Computed values

| Compound | Symmetry | System | Theory | Remark | Average strain perpendicular to the loading direction [%] |
|---|---|---|---|---|---|
| rhombohedral bismuth selenide | - | -4.5% strain applied along the [0001] axis | r2SCAN+D3(BJ) | - | 1.009 |
| LiCsI2 | P4/nmm, No. 129 | -1.5% strain applied along the [001] axis | DFT-r2SCAN | - | 0.150 |
| MoW3S5Se3 | P3m1, No. 156 | +0.8% strain applied along the [11-20] axis | r2SCAN+D3(BJ) | - | -0.147 |
| TiHf4S6Se4 | P3m1, No. 156 | -1% strain applied along the [1-100] axis | r2SCAN+D3(BJ) | - | 0.183 |
| Zn5S4Te | P3m1, No. 156 | -3% strain applied along the [1-100] axis | DFT-HSE06 | - | 0.854 |
| VNbMgO2F8 | Cm, No. 8 | +2.4% strain applied along the [100] axis | r2SCAN+D3(BJ) | - | -0.639 |
| 8H-silicon carbide | - | +3% strain applied along the [0001] axis | DFT-r2SCAN | - | -0.201 |
| InSiTe3 | P-31m | -2.4% uniaxial strain along [1-100] | HSE06+D3 | - | 0.541 |
| lonsdaleite silicon | - | +1% strain applied along the [0001] axis | DFT-r2SCAN | - | -0.134 |
| w-boron nitride | P63mc, No. 186 | +1.2% strain applied along the [11-20] axis | DFT-r2SCAN | - | -0.110 |
| NiFe5 | P4/mmm, No. 123 | +3% strain applied along the [001] axis | DFT-r2SCAN | not the ground state | -0.845 |
| RhLaP | I41md, No. 109 | -1.6% strain applied along the [110] axis | DFT-r2SCAN | - | 0.525 |